DFT results

At the r²SCAN level, Ti5Ta3N8 (No. 229) shows a magnetization M of 0.00 μB/atom. According to HSE06, BaSb2O4 (C2/m) has a theoretical smallest direct gap of 4.31 eV and a theoretical E_gap with SO coupling of 4.17 eV. At the r²SCAN level, the (001) surface of TbRu2P2 (I4/mmm) shows a workfunction of 2.51 eV. According to r²SCAN+rVV10, RbNa2TaP8 (No. 126) has a ρ of 2.97 g/cm³ and an energy of cohesion of 3.70 eV/atom. At the r²SCAN+rVV10 level, LiGdHg2Cd12S16 (No. 121) (remark: the magnetic order is undecided) shows a magnetization M of 0.22 μB/atom. At the r²SCAN+rVV10 level, CsY21Ni14Si14Cl14 (No. 147) shows a shear modulus of elasticity of 14 GPa and a Young modulus of 34 GPa. At the HSE06 level, ordered Ga0.125Al0.875N (No. 8) shows a mean atomic volume of 10.5 A^3/atom. According to r²SCAN+rVV10, the (103) surface plane of CuHgZnAlTe4 (No. 82) has a surface formation energy of 0.50 J/m2. At the r²SCAN+rVV10 level, the (10-13) surface of RhB (P63/mmc) shows a workfunction of 4.82 eV. At the r²SCAN+U level, Li2HfWO6 (R3) shows a theoretical smallest direct gap of 3.83 eV. According to r²SCAN, Sc3TiTa4C8 (No. 166) has a ρ of 9.12 g/cm³, a formation energy with respect to competing phases of 6 meV atom⁻¹, an energy of cohesion of 7.69 eV/atom and a total DOS at the Fermi energy of 0.16 per eV per atom. At the r²SCAN level, KBa7Bi3Se3 (No. 146) shows a K_0 of 27 GPa. At the r²SCAN+rVV10 level, Cs4Zr5O12 (No. 164) shows a shear modulus of elasticity of 40 GPa and a Young modulus of 103 GPa. According to r²SCAN+rVV10, Al8Cr7Se20 (R3m) has a ρ of 4.54 g/cm³, a formation energy with respect to competing phases of 39 meV atom⁻¹, an energy of cohesion of 4.02 eV/atom and a total DOS at the Fermi energy of 0.21 per eV per atom. According to HSE06, CdIr2Se4 (No. 227) has a theoretical smallest direct gap of 1.75 eV and a theoretical E_gap with SO coupling of 1.63 eV. At the HSE06+D3 level, CsK2Sb (No. 216) shows a magnetization M of 0.00 μB/atom.